DFT results

bare GaAs(110), B atom (bonded to 3 Cl, and to As of the surface) of intact adsorbed BCl3, coverage 0.74 per nm² by r2SCAN ΔSCF on r2SCAN+rVV10 geometries (remark: its lab check passed, but had no case like this) => B 1s core ionization energy (relative to the vacuum level of the surface with no adsorbate, calibrated using one experimental peak) 196.99 eV
hydroxylated wurtzite ZnO(0001) with a bridging OH density of 5.6 × 10¹⁴ cm⁻², B atom (bonded to 3 Cl, and to O of the surface) of intact adsorbed BCl3, coverage 0.92 per nm² by HSE06 ΔSCF on r2SCAN+rVV10 geometries (remark: its lab check passed, but had no case like this; the slab has an unscreened polarization field; the slab's own field lowers the top's lines by roughly 0.2 eV against the substrate's; at best metastable, as a reacted form is lower; a bond of the surface opens) => B 1s core ionization energy (relative to the vacuum level of the surface with no adsorbate, calibrated using one experimental peak) 195.33 eV